Simulation summary

compound & space group & method & remark & ΔH$_{f}$ [eV per atom] \\
\hline
GaIr$_{2}$Nb$_{2}$Sb & I$\bar{4}$2d & HSE06 & - & -0.77 \\
Ta6RhPt5 & Immm & GGA-PBEsol & - & -0.65 \\
Pd3Cu2Au3 & Amm2 & OFR2 & doubtful: it includes the strain energy of another functional's geometry & -0.09 \\
PtY$_{5}$Se$_{4}$ & I4/mmm & r²SCAN & - & -1.89 \\
YAgSe2 & P-3m1 & MACE-MPA-0+D3(BJ) (machine-learned potential) & - & -1.24 \\
AuPdTi & I4mm & OFR2 & doubtful: it includes the strain energy of another functional's geometry & -0.62 \\
HfSrPbS$_{4}$ & Cmmm & GGA-PBEsol & - & -1.35 \\
LaY2IrO7 & Cmcm & HSE06 & doubtful: it includes the strain energy of another functional's geometry & -2.77 \\
SnGe$_{4}$CSi$_{2}$ & P1 & GGA-PBEsol & - & 0.19 \\
Zr$_{3}$S$_{3}$Se$_{2}$Te & P3m1 & optB88-vdW & doubtful: it includes the strain energy of another functional's geometry & -1.55 \\
TiZrSi$_{4}$ & Pmma & PET-OMAD-S (machine-learned potential) & - & -0.71 \\
In$_{2}$SbBi & I$\bar{4}$2d & HSE06 & doubtful: it includes the strain energy of another functional's geometry & -0.15 \\